{"compound": "TaVO5", "space_group": "Pmc21", "system": "neutral Ta vacancy, 28-atom cell", "method": "PBEsol", "total spin moment m_s of the cell [Bohr magnetons]": 5, "highest spin magnetic moment among all atomic sites [Bohr magnetons]": 1.028}
{"compound": "Cd₄Zn₄S₇Se", "space_group": "P3m1, No. 156", "system": "Cu incorporated on the Zn sublattice (site 3 of 4), 1/12 substitution", "method": "WC", "remark": "doubtful: the moment doesn't fit the electron count, so bands are partly filled on this k-mesh", "total spin moment m_s of the cell [Bohr magnetons]": 0.750, "highest spin magnetic moment among all atomic sites [Bohr magnetons]": 0.240}
{"compound": "H₄CoO₂Br₂", "space_group": "C2/m, No. 12", "system": "Se incorporated on the Br sublattice, 1/6 substitution", "method": "PBEsol", "total spin moment m_s of the cell [Bohr magnetons]": 7.991, "highest spin magnetic moment among all atomic sites [Bohr magnetons]": 2.427}
{"compound": "CsMnBiCl₆", "space_group": "P312, No. 149", "system": "neutral Cl vacancy, simulation box of 27 atoms", "method": "rVV10+U", "remark": "doubtful: the run may have ended in a false, metastable or unconverged electronic or spin state", "total spin moment m_s of the cell [Bohr magnetons]": 16}
{"compound": "hexagonal close-packed nickel", "system": "substitutional Re, 1/36 substitution", "method": "r²SCAN", "remark": "doubtful", "total spin moment m_s of the cell [Bohr magnetons]": 22.57}
{"compound": "In₃AlP₄", "space_group": "I4̄2m, No. 121", "system": "neutral In vacancy (site 2 of 2), simulation box of 32 atoms", "method": "r²SCAN", "remark": "doubtful", "total spin moment m_s of the cell [Bohr magnetons]": 0.185, "highest spin magnetic moment among all atomic sites [Bohr magnetons]": 0.020}
{"compound": "Lu₂ZnO₄", "space_group": "C2/m, No. 12", "system": "neutral Lu self-interstitial, simulation box of 28 atoms", "method": "r²SCAN+D3(BJ)", "total spin moment m_s of the cell [Bohr magnetons]": 1, "highest spin magnetic moment among all atomic sites [Bohr magnetons]": 0.063}
{"compound": "MgO2", "space_group": "Pa-3", "system": "Re substituting for Mg, 1 in 8", "method": "PBEsol", "total spin moment m_s of the cell [Bohr magnetons]": 1.048, "highest spin magnetic moment among all atomic sites [Bohr magnetons]": 0.510}
{"compound": "MgMn₂P₂O₈F₂", "space_group": "P1, No. 1", "system": "neutral antisite Mg on the Mn sublattice (site 1 of 2), simulation box of 30 atoms", "method": "r²SCAN+rVV10", "total spin moment m_s of the cell [Bohr magnetons]": 11, "highest spin magnetic moment among all atomic sites [Bohr magnetons]": 3.694}
{"compound": "MoO2Cl2", "space_group": "Cc", "system": "neutral Cl vacancy (site 2 of 2), 30-atom cell", "method": "LDA", "total spin moment m_s of the cell [Bohr magnetons]": 1, "highest spin magnetic moment among all atomic sites [Bohr magnetons]": 0.558}
{"compound": "Na₃LuCl₆", "space_group": "R3̄, No. 148", "system": "neutral antisite Lu on the Na sublattice (site 1 of 2), simulation box of 30 atoms", "method": "PBEsol", "remark": "doubtful: the moment doesn't fit the electron count, so bands are partly filled on this k-mesh", "total spin moment m_s of the cell [Bohr magnetons]": 1.875, "highest spin magnetic moment among all atomic sites [Bohr magnetons]": 0.326}
{"compound": "BiNiF6", "space_group": "R-3", "system": "Mn substituting for Ni, 1 in 4", "method": "HSEsol", "remark": "doubtful", "total spin moment m_s of the cell [Bohr magnetons]": 7}
{"compound": "Mg₃Cd₃S₄Te₂", "space_group": "P3m1, No. 156", "system": "neutral Cd vacancy (next to 1 S and 3 Te), simulation box of 48 atoms", "method": "PBEsol", "remark": "doubtful", "total spin moment m_s of the cell [Bohr magnetons]": 0.148, "highest spin magnetic moment among all atomic sites [Bohr magnetons]": 0.024}
{"compound": "ε-indium monoselenide", "space_group": "P6̄m2, No. 187", "system": "Fe incorporated on the Se sublattice (site 1 of 2), 1/16 substitution", "method": "LDA", "total spin moment m_s of the cell [Bohr magnetons]": 2.018, "highest spin magnetic moment among all atomic sites [Bohr magnetons]": 2.534}
{"compound": "InCl₃ (indium(III) chloride)", "system": "Ti incorporated on the In sublattice in a sheet, 1/8 substitution", "method": "PBEsol", "total spin moment m_s of the cell [Bohr magnetons]": 1, "highest spin magnetic moment among all atomic sites [Bohr magnetons]": 0.693}
{"compound": "Mg₃V₂O₈ (magnesium orthovanadate)", "space_group": "Cmce, No. 64", "system": "As incorporated on the O sublattice (site 1 of 3), 1/16 substitution", "method": "AM05", "total spin moment m_s of the cell [Bohr magnetons]": 1, "highest spin magnetic moment among all atomic sites [Bohr magnetons]": 0.528}
{"compound": "rock salt indium nitride", "system": "neutral Co interstitial defect, simulation box of 32 atoms", "method": "r²SCAN", "remark": "doubtful: the moment doesn't fit the electron count, so bands are partly filled on this k-mesh", "total spin moment m_s of the cell [Bohr magnetons]": 1.153, "highest spin magnetic moment among all atomic sites [Bohr magnetons]": 1.053}
{"compound": "CaSeO₃ (calcium selenite)", "space_group": "P2₁/c, No. 14", "system": "In incorporated on the Se sublattice, 1/8 substitution", "method": "r²SCAN", "total spin moment m_s of the cell [Bohr magnetons]": 1, "highest spin magnetic moment among all atomic sites [Bohr magnetons]": 0.389}
{"compound": "K3CuC4N4", "space_group": "R3c", "system": "neutral N vacancy (site 1 of 2), 24-atom cell", "method": "r²SCAN+rVV10", "total spin moment m_s of the cell [Bohr magnetons]": 3, "highest spin magnetic moment among all atomic sites [Bohr magnetons]": 1.654}
{"compound": "WMoSe₃Te", "space_group": "P3̄m1, No. 164", "system": "Bi incorporated on the Te sublattice, 1/8 substitution", "method": "r²SCAN+D3(BJ)", "remark": "doubtful: the moment doesn't fit the electron count, so bands are partly filled on this k-mesh", "total spin moment m_s of the cell [Bohr magnetons]": 0.874, "highest spin magnetic moment among all atomic sites [Bohr magnetons]": 0.100}
{"compound": "Cd₅HgS₂Te₄", "space_group": "P3m1, No. 156", "system": "Bi incorporated on the Te sublattice (site 4 of 4), 1/12 substitution", "method": "PBEsol", "remark": "doubtful: the moment doesn't fit the electron count, so bands are partly filled on this k-mesh", "total spin moment m_s of the cell [Bohr magnetons]": 0.557, "highest spin magnetic moment among all atomic sites [Bohr magnetons]": 0.102}
{"compound": "K₃BP₂", "space_group": "C2/c, No. 15", "system": "Se incorporated on the P sublattice, 1/8 substitution", "method": "PBEsol", "total spin moment m_s of the cell [Bohr magnetons]": 1, "highest spin magnetic moment among all atomic sites [Bohr magnetons]": 0.180}
{"compound": "Mg2CdZn5O8", "space_group": "P3m1", "system": "neutral Zn vacancy (site 1 of 5), 64-atom cell", "method": "PBEsol", "remark": "doubtful: the moment doesn't fit the electron count, so bands are partly filled on this k-mesh", "total spin moment m_s of the cell [Bohr magnetons]": 1, "highest spin magnetic moment among all atomic sites [Bohr magnetons]": 0.332}
{"compound": "SrMnF₆", "space_group": "R3̄m, No. 166", "system": "Cl incorporated on the F sublattice, 1/24 substitution", "method": "AM05", "total spin moment m_s of the cell [Bohr magnetons]": 12, "highest spin magnetic moment among all atomic sites [Bohr magnetons]": 2.347}